DFT results

| crystal | space group | theory | result |
|---|---|---|---|
| Pt3Rh12Mn | P4/mmm, tetragonal | r²SCAN | electronic density of states N(EF) with SO coupling 1.32 per eV per atom; binding energy per atom relative to free atoms (SOC included) 5.18 eV/atom |
| Ir2TiZrLa2 | Ibam, orthorhombic | r²SCAN | electronic density of states N(EF) with SO coupling 1.06 per eV per atom; binding energy per atom relative to free atoms (SOC included) 5.86 eV/atom |
| Ir3Co4 | P-1, triclinic | r²SCAN | electronic density of states N(EF) with SO coupling 1.00 per eV per atom; binding energy per atom relative to free atoms (SOC included) 5.31 eV/atom |
| BaMg2PtAg | I4mm | r²SCAN | electronic density of states N(EF) with SO coupling 0.43 per eV per atom |
| SnAgSb2Te4 | P2/m, monoclinic | r2SCAN+rVV10 | electronic density of states N(EF) with SO coupling 0.58 per eV per atom |
| WCo10B3 | Fm-3m | r²SCAN | electronic density of states N(EF) with SO coupling 0.53 per eV per atom; binding energy per atom relative to free atoms (SOC included) 5.28 eV/atom |
| IrPdZnIn | F-43m | r²SCAN | electronic density of states N(EF) with SO coupling 0.43 per eV per atom |
| Na3Ce3SnS8 | R-3m | r2SCAN+rVV10 | electronic density of states N(EF) with SO coupling 0.72 per eV per atom |